First-principles data

Task: estimate the transition-state theory on r2SCAN+rVV10 (no better than guessing on published processes) result for the initial uptake of MoOF4 with no inhibitor on pristine Mo(110) against a methylated amorphous SiO<sub>2</sub> model of SiOCH bearing 2.8 Si-CH<sub>3</sub> and 1.4 OH groups per nm² (precursor partial pressure 10 Pa) (remark: this method missed its lab check on sticking probabilities; first steps on ideal surfaces, not a film's selectivity; one patch of a glass that a learned potential made; the slab may have a lower form; this approach missed its lab check on selectivity; uptake on Mo(110) may be too high).
Answer: log10 of the ratio of the uptake rate on Mo(110) to that on SiOCH at 250 °C 4.1, log10 of the ratio of the uptake rate on Mo(110) to that on SiOCH at 400 °C 4.2 and log10 of the ratio of the uptake rate on Mo(110) to that on SiOCH at 550 °C 4.2